{"compound": "B1 lithium chloride", "method": "r2SCAN0", "width of the voltage window against Li [V]": 4.22}
{"compound": "LiRaCl3", "space_group": "Pnma", "method": "r2SCAN0", "remark": "the crystal is unstable", "width of the voltage window against Li [V]": 4.16}